DFT results

At the DD-r2SCAN level, interstitial Si in β-Si3N4 in P63/m (in its lowest form at each charge) (remark: the supercell may bias an open shell's anisotropy; not checked against measurements) shows a lowest principal value of the elastic dipole (positive if it expands the crystal) (charge +1, Fermi level at the valence band top) of -0.4 eV, a middle principal value of the elastic dipole (positive if it expands the crystal) (charge +1, Fermi level at the valence band top) of 10.9 eV and a highest principal value of the elastic dipole (positive if it expands the crystal) (charge +1, Fermi level at the valence band top) of 10.9 eV.
According to HSE, a germanium atom occupying a zirconium lattice site (Ge$_{Zr}$) in m-zirconium(IV) oxide (in its lowest form at each charge) (remark: not checked against measurements) has a lowest principal value of the elastic dipole (positive if it expands the crystal) (charge 0) of -14.6 eV, a middle principal value of the elastic dipole (positive if it expands the crystal) (charge 0) of -5.0 eV and a highest principal value of the elastic dipole (positive if it expands the crystal) (charge 0) of 1.6 eV.
At the r²SCAN level, the bromine interstitial (Br$_{i}$) in bixbyite diindium trioxide (in the lowest form on its migration path) (remark: a rival form or path lies close; not checked against measurements) shows a lowest principal value of the elastic dipole (positive if it expands the crystal) (charge +1, Fermi level at the valence band top) of 18.3 eV, a middle principal value of the elastic dipole (positive if it expands the crystal) (charge +1, Fermi level at the valence band top) of 24.7 eV and a highest principal value of the elastic dipole (positive if it expands the crystal) (charge +1, Fermi level at the valence band top) of 35.0 eV.
According to GGA-PBEsol, interstitial Cr in wurtzite GaN in P63mc (in the lowest form on its migration path) (remark: the supercell may bias an open shell's anisotropy; not checked against measurements) has a lowest principal value of the elastic dipole (positive if it expands the crystal) (charge +3, Fermi level at the valence band top) of 4.7 eV, a middle principal value of the elastic dipole (positive if it expands the crystal) (charge +3, Fermi level at the valence band top) of 19.9 eV and a highest principal value of the elastic dipole (positive if it expands the crystal) (charge +3, Fermi level at the valence band top) of 19.9 eV.
At the r²SCAN level, a sulfur atom occupying a nitrogen lattice site adjacent to a missing nitrogen atom (S$_{N}$–v$_{N}$) in wurtzite aluminium nitride in P6$_{3}$mc (in the lowest form on its migration path) (remark: the pair may not be bound; a rival form or path lies close; a doubtful electronic state; not checked against measurements) shows a lowest principal value of the elastic dipole (positive if it expands the crystal) (charge +2, Fermi level at the valence band top) of 9.6 eV, a middle principal value of the elastic dipole (positive if it expands the crystal) (charge +2, Fermi level at the valence band top) of 10.4 eV and a highest principal value of the elastic dipole (positive if it expands the crystal) (charge +2, Fermi level at the valence band top) of 24.8 eV.
According to GGA-PBEsol, the carbon interstitial (C$_{i}$) in zircon-type ZrSiO$_{4}$ (in the lowest form on its migration path) (remark: a rival form or path lies close; not checked against measurements) has a lowest principal value of the elastic dipole (positive if it expands the crystal) (charge +4, Fermi level at the valence band top) of 8.1 eV, a middle principal value of the elastic dipole (positive if it expands the crystal) (charge +4, Fermi level at the valence band top) of 11.4 eV and a highest principal value of the elastic dipole (positive if it expands the crystal) (charge +4, Fermi level at the valence band top) of 20.0 eV.
According to DD-r2SCAN, a fluorine atom occupying an oxygen lattice site adjacent to a missing oxygen atom (F$_{O}$–v$_{O}$) in rutile germanium(IV) oxide in P4$_{2}$/mnm (in the lowest form on its migration path) (remark: a rival form or path lies close; not checked against measurements) has a lowest principal value of the elastic dipole (positive if it expands the crystal) (charge +1, Fermi level at the valence band top) of -9.2 eV, a middle principal value of the elastic dipole (positive if it expands the crystal) (charge +1, Fermi level at the valence band top) of -1.4 eV and a highest principal value of the elastic dipole (positive if it expands the crystal) (charge +1, Fermi level at the valence band top) of 4.4 eV.
According to r²SCAN, the tin interstitial (Sn$_{i}$) in o-hafnium(IV) oxide in Pca2$_{1}$ (in the lowest form on its migration path) (remark: a rival form or path lies close; not checked against measurements) has a lowest principal value of the elastic dipole (positive if it expands the crystal) (charge 0) of 36.9 eV, a middle principal value of the elastic dipole (positive if it expands the crystal) (charge 0) of 39.8 eV and a highest principal value of the elastic dipole (positive if it expands the crystal) (charge 0) of 44.1 eV.
According to HSE, a substitutional manganese dopant (Mn$_{Si}$) in elemental silicon-I (in its lowest form at each charge) has a lowest principal value of the elastic dipole (positive if it expands the crystal) (charge 0) of 0.9 eV, a middle principal value of the elastic dipole (positive if it expands the crystal) (charge 0) of 0.9 eV and a highest principal value of the elastic dipole (positive if it expands the crystal) (charge 0) of 8.4 eV.
At the RPBE level, a substitutional molybdenum dopant adjacent to a monovacancy (Mo$_{Rh}$–v$_{Rh}$) in face-centered cubic elemental rhodium (in the lowest form on its migration path) (remark: the same calculation in PBEsol missed its lab check) shows a lowest principal value of the elastic dipole (positive if it expands the crystal) of -5.3 eV, a middle principal value of the elastic dipole (positive if it expands the crystal) of -5.3 eV and a highest principal value of the elastic dipole (positive if it expands the crystal) of -5.1 eV.
At the r²SCAN level, a missing hafnium atom adjacent to a missing oxygen atom (v$_{Hf}$–v$_{O}$) in hafnon (hafnium(IV) silicate) (in its lowest form at each charge) (remark: the supercell may bias an open shell's anisotropy; not checked against measurements) shows a lowest principal value of the elastic dipole (positive if it expands the crystal) (charge -3, Fermi level at the valence band top) of 7.7 eV, a middle principal value of the elastic dipole (positive if it expands the crystal) (charge -3, Fermi level at the valence band top) of 11.3 eV and a highest principal value of the elastic dipole (positive if it expands the crystal) (charge -3, Fermi level at the valence band top) of 19.8 eV.
At the HSE level, a substitutional scandium dopant (Sc$_{C}$) in cubic carbon in Fd$\bar{3}$m (in its lowest form at each charge) shows a lowest principal value of the elastic dipole (positive if it expands the crystal) (charge 0) of 24.1 eV, a middle principal value of the elastic dipole (positive if it expands the crystal) (charge 0) of 36.0 eV and a highest principal value of the elastic dipole (positive if it expands the crystal) (charge 0) of 53.0 eV.
According to r²SCAN, the hydrogen interstitial (H$_{i}$) in sapphire (aluminum(III) oxide) (in the lowest form on its migration path) (remark: not checked against measurements) has a lowest principal value of the elastic dipole (positive if it expands the crystal) (charge -1, Fermi level at the valence band top) of -6.5 eV, a middle principal value of the elastic dipole (positive if it expands the crystal) (charge -1, Fermi level at the valence band top) of 16.6 eV and a highest principal value of the elastic dipole (positive if it expands the crystal) (charge -1, Fermi level at the valence band top) of 16.6 eV.
At the DD-r2SCAN level, a nitrogen atom occupying an oxygen lattice site adjacent to the copper interstitial (N$_{O}$–Cu$_{i}$) in quartz (silicon(IV) oxide) in P3$_{2}$21 (in its lowest form at each charge) (remark: the supercell may bias an open shell's anisotropy; not checked against measurements) shows a lowest principal value of the elastic dipole (positive if it expands the crystal) (charge +1, Fermi level at the valence band top) of 0.3 eV, a middle principal value of the elastic dipole (positive if it expands the crystal) (charge +1, Fermi level at the valence band top) of 2.9 eV and a highest principal value of the elastic dipole (positive if it expands the crystal) (charge +1, Fermi level at the valence band top) of 5.4 eV.
At the RPBE level, a hafnium atom occupying a nickel lattice site (Hf$_{Ni}$) in cubic nickel disilicide in Fm$\bar{3}$m (remark: not checked against measurements) shows a lowest principal value of the elastic dipole (positive if it expands the crystal) of 19.2 eV, a middle principal value of the elastic dipole (positive if it expands the crystal) of 19.8 eV and a highest principal value of the elastic dipole (positive if it expands the crystal) of 19.8 eV.
According to r²SCAN, Be on Si's site in 4H-SiC in P63mc (in its lowest form at each charge) (remark: not checked against measurements) has a lowest principal value of the elastic dipole (positive if it expands the crystal) (charge -1, Fermi level at the valence band top) of -3.8 eV, a middle principal value of the elastic dipole (positive if it expands the crystal) (charge -1, Fermi level at the valence band top) of -0.8 eV and a highest principal value of the elastic dipole (positive if it expands the crystal) (charge -1, Fermi level at the valence band top) of 3.4 eV.
At the GGA-PBEsol level, Au on Cu's site next to a vacancy of Cu in Cu in Fm-3m (in the lowest form on its migration path) (remark: a rival form or path lies close; this method missed its lab check) shows a lowest principal value of the elastic dipole (positive if it expands the crystal) of 1.3 eV, a middle principal value of the elastic dipole (positive if it expands the crystal) of 2.7 eV and a highest principal value of the elastic dipole (positive if it expands the crystal) of 3.2 eV.
According to HSE, Sc on Ga's site next to a vacancy of Ga in β-Ga2O3 in C2/m (in the lowest form on its migration path) (remark: depends on the cell's size; a rival form or path lies close; not checked against measurements) has a lowest principal value of the elastic dipole (positive if it expands the crystal) (charge -3, Fermi level at the valence band top) of 2.6 eV, a middle principal value of the elastic dipole (positive if it expands the crystal) (charge -3, Fermi level at the valence band top) of 10.6 eV and a highest principal value of the elastic dipole (positive if it expands the crystal) (charge -3, Fermi level at the valence band top) of 16.8 eV.
At the DD-r2SCAN level, a missing zinc atom adjacent to a missing zinc atom (v$_{Zn}$–v$_{Zn}$) in monoclinic indium gallium zinc oxide in P2/m (with its cations ordered, in its lowest form at each charge) (remark: the supercell may bias an open shell's anisotropy; not checked against measurements) shows a lowest principal value of the elastic dipole (positive if it expands the crystal) (charge -1, Fermi level at the valence band top) of -8.3 eV, a middle principal value of the elastic dipole (positive if it expands the crystal) (charge -1, Fermi level at the valence band top) of 5.3 eV and a highest principal value of the elastic dipole (positive if it expands the crystal) (charge -1, Fermi level at the valence band top) of 6.1 eV.
According to GGA-PBEsol, C on O's site next to a vacancy of O in hexagonal La2O3 in P-3m1 (in the lowest form on its migration path) (remark: a rival form or path lies close; not checked against measurements) has a lowest principal value of the elastic dipole (positive if it expands the crystal) (charge 0) of 2.8 eV, a middle principal value of the elastic dipole (positive if it expands the crystal) (charge 0) of 6.6 eV and a highest principal value of the elastic dipole (positive if it expands the crystal) (charge 0) of 8.0 eV.
According to DD-r2SCAN, a vacancy of In next to interstitial H in zinc-blende InP in F-43m (in its lowest form at each charge) has a lowest principal value of the elastic dipole (positive if it expands the crystal) (charge -1, Fermi level at the valence band top) of -5.6 eV, a middle principal value of the elastic dipole (positive if it expands the crystal) (charge -1, Fermi level at the valence band top) of -3.6 eV and a highest principal value of the elastic dipole (positive if it expands the crystal) (charge -1, Fermi level at the valence band top) of -2.0 eV.
According to DD-r2SCAN, a vacancy of O next to a vacancy of O in HfZrO4 in Pc (an ordered alloy, in its lowest form at each charge) (remark: not checked against measurements) has a lowest principal value of the elastic dipole (positive if it expands the crystal) (charge +2, Fermi level at the valence band top) of -8.5 eV, a middle principal value of the elastic dipole (positive if it expands the crystal) (charge +2, Fermi level at the valence band top) of -2.3 eV and a highest principal value of the elastic dipole (positive if it expands the crystal) (charge +2, Fermi level at the valence band top) of 0.9 eV.
At the GGA-PBEsol level, a substitutional magnesium dopant adjacent to a monovacancy (Mg$_{Co}$–v$_{Co}$) in α-cobalt metal (in the lowest form on its migration path) (remark: a rival form or path lies close; the same calculation in RPBE missed its lab check) shows a lowest principal value of the elastic dipole (positive if it expands the crystal) of -0.5 eV, a middle principal value of the elastic dipole (positive if it expands the crystal) of 1.3 eV and a highest principal value of the elastic dipole (positive if it expands the crystal) of 5.8 eV.
According to GGA-PBEsol, Cl on O's site next to a vacancy of O in rutile SnO2 in P42/mnm (in the lowest form on its migration path) (remark: a rival form or path lies close; not checked against measurements) has a lowest principal value of the elastic dipole (positive if it expands the crystal) (charge +3, Fermi level at the valence band top) of 8.3 eV, a middle principal value of the elastic dipole (positive if it expands the crystal) (charge +3, Fermi level at the valence band top) of 14.3 eV and a highest principal value of the elastic dipole (positive if it expands the crystal) (charge +3, Fermi level at the valence band top) of 20.1 eV.
At the r²SCAN level, a nitrogen atom occupying an oxygen lattice site adjacent to a missing oxygen atom (N$_{O}$–v$_{O}$) in cubic scandium sesquioxide (in the lowest form on its migration path) (remark: a rival form or path lies close; not checked against measurements) shows a lowest principal value of the elastic dipole (positive if it expands the crystal) (charge +1, Fermi level at the valence band top) of 0.0 eV, a middle principal value of the elastic dipole (positive if it expands the crystal) (charge +1, Fermi level at the valence band top) of 6.1 eV and a highest principal value of the elastic dipole (positive if it expands the crystal) (charge +1, Fermi level at the valence band top) of 6.9 eV.